First-principles data

Crystal; Space group; Theory; Crystallographic density D_x [g/cm³]; Decomposition energy (negative if stable) [meV atom⁻¹]; Cohesive energy per atom [eV atom⁻¹]; DOS at the Fermi level [per eV per atom]
MoNiPd; Pmmn; DFT (r2SCAN); 10.74; 29; 4.83; 0.65